Calculated properties

Crystal	Space group	Theory	Result
Sr2Cl3I	P-6m2	r2SCAN	reciprocal of the direction-averaged inverse hole effective mass 2.219 m₀
monoclinic Al2ScGaN4	Pm	optB88-vdW	electron effective mass m* 0.28 m₀